Calculated properties

compound, system, functional, remark, static permittivity perpendicular to c (at fixed strain), static permittivity along c (at fixed strain)
wurtzite GaN with Sr on 8.33% of the cation sites and Si on 8.33% of the cation sites, "stress-free, one quasi-random Ga40Sr4Si4N48 cell", r2SCAN+rVV10, not checked against measurements, 10.47, 12.28
wurtzite Ga0.75Sc0.25N doped with 4.17% Y on the cation sites, "stress-free, one quasi-random Ga34Sc12Y2N48 cell", r2SCAN+rVV10, not checked against measurements, 10.67, 13.10
"Al0.75Sc0.25N:P (wurtzite, 4.17% of anion sites substituted)", "stress-free, one quasi-random Al36Sc12P2N46 cell", PBEsol, -, 10.23, 13.47
wurtzite AlN doped with 8.33% Sb on the cation sites, "stress-free, one quasi-random Al44Sb4N48 cell", LDA, -, 10.88, 13.17
wurtzite AlN doped with 16.7% Dy on the cation sites, "stress-free, one quasi-random Al40Dy8N48 cell", LDA, -, 9.45, 11.65
wurtzite Al0.67Sc0.33N doped with 12.5% La on the cation sites, "stress-free, one quasi-random Al26Sc16La6N48 cell", r2SCAN+rVV10, -, 12.07, 15.83
Si-doped wurtzite AlN with Si on 6.25% of cation sites and charge-compensating vacancies on 2.08% of cation sites, "(0001) film at -3% biaxial strain, one quasi-random Al44Si3N48 cell", PBEsol, not checked against measurements, 8.07, 9.44
wurtzite Ga0.75Sc0.25N doped with 12.5% B on the cation sites, "stress-free, one quasi-random Ga30Sc12B6N48 cell", LDA, not checked against measurements, 13.32, 14.91